HfC (Fm-3m, no. 225), Cd solute, rich limits from the elemental reference phases or the onset of spontaneous vacancy formation, neglecting secondary compound phases / DFT (r2SCAN) (remark: this method missed its lab check) / equilibrium activation energy of diffusion by C vacancies, from its most stable site (Hf-rich) 3.73 eV / equilibrium activation energy of diffusion by C vacancies, from its most stable site (C-rich) 6.30 eV